e + AlCl(PH3) → PH3 + AlCl+ + 2e (dissociative ionization, gas phase) by CCSD(T)//ωB97X-D3(BJ) (remark: not checked against measurements) -> thermodynamic threshold (T = 0 K) 9.32 eV
gas-phase dissociative ionization e⁻ + Ga(allyl)3 → Ga(allyl)2 + allyl⁺ + 2 e⁻ by B2GP-PLYP-D3(BJ)//ωB97X-D3(BJ) (remark: not checked against measurements) -> thermodynamic threshold (T = 0 K) 10.45 eV
the gas-phase dissociative electron attachment e⁻ + HfH2Cl2 → HfHCl2⁻ + H by B2GP-PLYP-D3(BJ)//ωB97X-D3(BJ) (remark: not checked against measurements) -> thermodynamic threshold (T = 0 K) 2.17 eV
gas-phase ion-pair formation e⁻ + AsCl2(NHtBu) → AsCl(NHtBu)⁺ + Cl⁻ + e⁻ by r²SCAN-D4//ωB97X-D3(BJ) (remark: not checked against measurements) -> thermodynamic threshold (T = 0 K) 6.49 eV
gas-phase dissociative ionization e⁻ + Ir(hfac) → Ir⁺ + hfac + 2 e⁻, hfac: hexafluoroacetylacetonato by PBE0-D3(BJ)//ωB97X-D3(BJ) (remark: not checked against measurements; includes a large, rough spin-orbit shift; a ground state's spin is unsure) -> thermodynamic threshold (T = 0 K) 12.30 eV
electron-impact ion-pair formation from gas-phase SiCl3Br giving SiCl2Br⁺ and Cl⁻ by PBE0-D3(BJ)//ωB97X-D3(BJ) (remark: not checked against measurements) -> thermodynamic threshold (T = 0 K) 8.83 eV
gas-phase dissociative ionization e⁻ + Zn(NEt2) → Zn + NEt2⁺ (rearranged) + 2 e⁻ by B2GP-PLYP-D3(BJ)//ωB97X-D3(BJ) (remark: not checked against measurements) -> thermodynamic threshold (T = 0 K) 5.56 eV
the gas-phase ion-pair formation e⁻ + AlCl2(PH3) → AlCl2⁻ + PH3⁺ + e⁻ by ωB97M-V//ωB97X-D3(BJ) (remark: not checked against measurements) -> thermodynamic threshold (T = 0 K) 7.87 eV